Simulation summary

formula, symmetry, theory, volume [Å³/atom]
Ge3As2Te6, "R-3m, rhombohedral", r²SCAN+D4, 27.2